{"formula": "O dangling bond (backed by two Al) near the interface of amorphous Al2O3 on monolayer MoS2", "case": "2.0 Å into the amorphous Al2O3 from interface 2", "xc": "HISS", "remark": "one site in one model; the defect moves or rebonds away from this site; the same calculation in HSE06 missed its lab check", "ε(+1/0) − E_VBM (monolayer MoS2) [eV]": 0.38}